Calculated properties

At the r2SCAN level, Ni4Cu3 in I4/mmm (+0.75% biaxial strain in the (001) plane) shows a D(E) averaged from about 0.2 eV below to about 0.2 eV above E_F of 0.922 states/eV per atom, a spin polarization near the Fermi level of -62.81 %, a highest spin magnetic moment among all atomic sites of 0.663 μB, a strain energy per atom of 0.649 meV atom⁻¹ and an average in-plane stress (tensile positive) of 1.277 GPa.

According to HSE06, Ti2NbHfSi4 in Pmmm (on the lattice of Ti2NbVSi4) has a D(E) averaged from about 0.2 eV below to about 0.2 eV above E_F of 0.362 states/eV per atom.

According to PBEsol, L12 TiPd3 (+1.2% biaxial strain in the (111) plane) (remark: doubtful: the average over energy may be far from the value at the Fermi level itself, and can even change the other way) has a D(E) averaged from about 0.2 eV below to about 0.2 eV above E_F of 0.591 states/eV per atom and an average v_F of 2.019 10⁵ m/s.

At the PBEsol level, NiPd2CuSn4 in C2/m (-1.2% uniaxial strain along [001]) shows a D(E) averaged from about 0.2 eV below to about 0.2 eV above E_F of 0.466 states/eV per atom, a strain energy per atom of 0.589 meV atom⁻¹ and a stress along the uniaxial loading direction (positive for tension) of -0.788 GPa.

At the optB88-vdW level, MoB in I41/amd (-3% uniaxial strain along [001]) shows a D(E) averaged from about 0.2 eV below to about 0.2 eV above E_F of 0.335 states/eV per atom.

According to r2SCAN, La3Mg4Lu in P4/mmm (+1.5% biaxial strain in the (001) plane) has a D(E) averaged from about 0.2 eV below to about 0.2 eV above E_F of 1.092 states/eV per atom, a strain energy per atom of 1.985 meV atom⁻¹ and an average in-plane stress (tensile positive) of 0.606 GPa.

At the WC level, BaCo2H6 in P6/mmm shows a D(E) averaged from about 0.2 eV below to about 0.2 eV above E_F of 0.320 states/eV per atom, a spin polarization near the Fermi level of -53.11 % and a highest spin magnetic moment among all atomic sites of 0.955 μB.

At the PBEsol level, ordered Ta0.2Nb0.8 in C2/m (on the lattice of ZrNb4) shows a D(E) averaged from about 0.2 eV below to about 0.2 eV above E_F of 1.518 states/eV per atom.

At the r2SCAN level, δ-AuSn in P63/mmc shows a D(E) averaged from about 0.2 eV below to about 0.2 eV above E_F of 0.317 states/eV per atom and an average v_F of 12.05 10⁵ m/s.

At the HSE06 level, Ca3CoO in Pm-3m shows a D(E) averaged from about 0.2 eV below to about 0.2 eV above E_F of 0.450 states/eV per atom, a spin polarization near the Fermi level of -4.63 % and a highest spin magnetic moment among all atomic sites of 1.978 μB.

According to SCAN+rVV10, ScPt6Ag in P4/mmm has a D(E) averaged from about 0.2 eV below to about 0.2 eV above E_F of 0.818 states/eV per atom.

According to rMS-RPBEl, TaMn2Ga in P4/mmm (+1.2% biaxial strain in the (001) plane) has a D(E) averaged from about 0.2 eV below to about 0.2 eV above E_F of 0.519 states/eV per atom, an average v_F of 2.471 10⁵ m/s, a spin polarization near the Fermi level of -87.50 %, a highest spin magnetic moment among all atomic sites of 1.238 μB, a strain energy per atom of 1.283 meV atom⁻¹ and an average in-plane stress (tensile positive) of 1.150 GPa.

At the r2SCAN level, Zr5TeS3 in Cm shows a D(E) averaged from about 0.2 eV below to about 0.2 eV above E_F of 0.622 states/eV per atom.

According to PBEsol, Zr3TaSi2 in P-3m1 has a D(E) averaged from about 0.2 eV below to about 0.2 eV above E_F of 0.640 states/eV per atom.

At the HSE06 level, SrMgAg5 in I-4m2 (+0.5% biaxial strain in the (001) plane) shows a D(E) averaged from about 0.2 eV below to about 0.2 eV above E_F of 0.355 states/eV per atom, a strain energy per atom of 0.303 meV atom⁻¹ and an average in-plane stress (tensile positive) of 0.525 GPa.

According to r2SCAN+rVV10, Ti4CrMoNi2 in P4/mmm has a D(E) averaged from about 0.2 eV below to about 0.2 eV above E_F of 0.875 states/eV per atom.

At the HISS level, VNi in P4/mmm shows a D(E) averaged from about 0.2 eV below to about 0.2 eV above E_F of 0.540 states/eV per atom, an average v_F of 5.758 10⁵ m/s, a modulus of rigidity (Hill average) of 92.70 GPa, a modulus of elasticity (Hill average) of 246.3 GPa, a C11 of 458.8 GPa and a C12 of 106.9 GPa.

According to r2SCAN+D3(BJ), Zr2GeAsTe2 in P-4m2 has a D(E) averaged from about 0.2 eV below to about 0.2 eV above E_F of 0.303 states/eV per atom.

At the rSCAN level, MgPd3Cu2 in P-3m1 shows a D(E) averaged from about 0.2 eV below to about 0.2 eV above E_F of 0.202 states/eV per atom.

According to r2SCAN, ScNb4Fe5 in P4/mmm (+1.2% uniaxial strain along [100]) has a D(E) averaged from about 0.2 eV below to about 0.2 eV above E_F of 0.693 states/eV per atom, a spin polarization near the Fermi level of 53.05 % and a highest spin magnetic moment among all atomic sites of 1.651 μB.

At the rSCAN level, RuCo3Ag in R3m shows a D(E) averaged from about 0.2 eV below to about 0.2 eV above E_F of 0.802 states/eV per atom, a spin polarization near the Fermi level of -33.96 % and a highest spin magnetic moment among all atomic sites of 2.012 μB.

According to OFR2, Ta2PtSi2 in Immm has a D(E) averaged from about 0.2 eV below to about 0.2 eV above E_F of 0.303 states/eV per atom.

At the OFR2 level, CrAg5P in P4/mmm (on the lattice of CrPd5P) shows a D(E) averaged from about 0.2 eV below to about 0.2 eV above E_F of 0.424 states/eV per atom, a spin polarization near the Fermi level of 19.57 % and a highest spin magnetic moment among all atomic sites of 3.858 μB.

At the vdW-DF2 level, LuNb2Al4 in I4/mmm (+3% biaxial strain in the (001) plane) shows a D(E) averaged from about 0.2 eV below to about 0.2 eV above E_F of 0.567 states/eV per atom, a strain energy per atom of 22.86 meV atom⁻¹ and an average in-plane stress (tensile positive) of 5.912 GPa.